1. N2O* → NO* + N* on Ir(111) precovered with 1.9 hfac nm⁻², 1.61 nm² cell, hfac: hexafluoroacetylacetonate: RPBE//rev-vdW-DF2 (remark: not checked against measurements) reaction energy (each species adsorbed separately) -1.48 eV
2. interstitial Ge near the interface of HfO2/SiO2 on Si0.75Ge0.25(001) strained to Si, 0.9 Å into the Si0.75Ge0.25 from interface 4, the lower (001) face of Si0.75Ge0.25 against SiO2, bonded to 3 O at charge +2, bonded to 2 Si at charge -1: hybrid DFT (HSE06) (remark: one site in one model; its depth differs with its charge; this method missed its lab check) effective correlation energy U (charge +1) -0.03 eV
3. m-hafnium oxide, Si–N defect pair (Si_Hf–N_i), charge +2, spin 1/2, about C1 symmetry, nucleus: Si with 4 O at 1.64 to 1.85 Å and 1 N at 1.78 Å, part of the defect, 1.78 Å from the atom with the most spin: hybrid DFT (HSE06) (remark: the isotropic part lacks core polarization) isotropic ²⁹Si hyperfine coupling a 25.8 MHz, axial ²⁹Si hyperfine coupling b (A∥ = a + 2b) -0.82 MHz
4. W (Im-3m), Nb migration by the vacancy mechanism, path: the lowest for long-range travel, on W's site, paired with a vacancy of W: DFT (PBEsol) (remark: this method missed its lab check) migration volume (positive if pressure raises the barrier) 0.6 Å³, slope of the migration barrier with tensile biaxial strain in the (110) plane (minimum over orientations) -72 meV/%, slope of the migration barrier with tensile biaxial strain in the (110) plane (maximum over orientations) 47 meV/%, slope of the migration barrier with tensile strain under uniaxial stress along [100] (minimum over orientations) -7 meV/%, slope of the migration barrier with tensile strain under uniaxial stress along [100] (maximum over orientations) -3 meV/%
5. single Se atom on free-standing graphene with a divacancy whose 4 edge carbons are substituted by N: HSE06-D3(BJ) on r2SCAN+rVV10 geometries (remark: r2SCAN+rVV10 missed the one such barrier measured; the top is no saddle, but the path's highest minimum; only between two bound sites, not for getting free; partly strain, at r2SCAN+rVV10's lattice constant) barrier to pass through the sheet from where it lands 0.00 eV
6. aqueous Si–N hydrolysis (cluster: Si(CH3)(NH2)2-NHSiH3, model for: SiCN, reagent: H2O, assisting species: NH3), explicit solvation by 3 further H2O, 1 mol dm⁻³ etchant, by an associative mechanism: ωB97M-V/SMD//B3LYP-D4 (remark: this method missed its lab check; in ωB97M-V/SMD it lies below a neighboring minimum, so is no barrier from that side) Gibbs energy of the first transition state relative to the separated reactants (Si-O forms and H transfer, 25 °C) 78.6 kJ/mol, Gibbs energy of the second transition state relative to the separated reactants (H transfer, 25 °C) 80.4 kJ/mol, Gibbs energy of the third transition state relative to the separated reactants (H transfer, 25 °C) 45.2 kJ/mol, Gibbs energy of the fourth transition state relative to the separated reactants (H transfer, 25 °C) 40.3 kJ/mol, Gibbs energy of the fifth transition state relative to the separated reactants (Si-N breaks, 25 °C) 23.9 kJ/mol
7. α-cristobalite SiO2(101) with a single-silanol density of 4.9 nm⁻², band of the O-H stretch of hydrogen-bonded OH bonded to Si (the lower in wavenumber of 2 such; one mode per cell) at the reacting site after the step O-H* + RuCpEt(CO)2 → O-Ru(C5H5)(CO)2* + C2H6, 1.6 nm² surface cell: r2SCAN+rVV10 (remark: such values missed their lab check in r2SCAN+rVV10; the product may have lower forms; rough for a hydrogen-bonded group) anharmonic wavenumber (Morse estimate) 3240 cm-1
8. bare Ru(0001), ordered monolayer of C6H6O (R-OH → RO* + ½ H2, R = phenyl): rev-vdW-DF2 (remark: not checked against measurements; a small difference, which magnifies errors; at one density or more, a ring has leant over, and binds through its carbons) reaction energy per added molecule (on going from 3.17 to 3.97 per nm², negative if favourable) -3.2 eV, reaction energy per added molecule (on going from 3.97 to 4.54 per nm², negative if favourable) 3.3 eV